Simulation summary

TaFe4Zn in F-43m, Mo dopant on a Ta site (Mo(Ta)), 1 of 4 replaced | PBEsol+DMFT | largest lasting moment of a d shell in the paramagnet 0.986 μB | largest instantaneous moment of a d shell 2.002 μB
Cs2TlTiCl6 in Fm-3m, Zr dopant on a Ti site (Zr(Ti)), 1 of 4 replaced | PBEsol+DMFT | largest lasting moment of a d shell in the paramagnet 0.995 μB | largest instantaneous moment of a d shell 1.342 μB
La2RhIn8 in P4/mmm | PBEsol+DMFT | largest lasting moment of a d shell in the paramagnet 0.033 μB | largest instantaneous moment of a d shell 1.136 μB
TiV3C2P2 in P3m1 | PBEsol+DMFT | largest lasting moment of a d shell in the paramagnet 0.112 μB | largest instantaneous moment of a d shell 1.770 μB
HfCoPtIn in R3m, neutral Hf-on-Co antisite (Hf(Co)), 32 atoms/cell | PBEsol+DMFT | largest lasting moment of a d shell in the paramagnet 1.321 μB | largest instantaneous moment of a d shell 1.686 μB
Mn4Fe3RuNi4Ga4 in P-43m | PBEsol+DMFT | largest lasting moment of a d shell in the paramagnet 3.148 μB | largest instantaneous moment of a d shell 3.395 μB
Sc5RuPd4 in P4/mmm, neutral Sc-on-Ru antisite (Sc(Ru)), 40 atoms/cell | PBEsol+DMFT | largest lasting moment of a d shell in the paramagnet 0.019 μB | largest instantaneous moment of a d shell 1.463 μB
Fe2NiAl3 in P4/mmm, Sn dopant on an Al site (Sn(Al)) (next to 6 Al, 4 Fe and 4 Ni), 1 of 12 replaced | PBEsol+DMFT | largest lasting moment of a d shell in the paramagnet 0.440 μB | largest instantaneous moment of a d shell 1.672 μB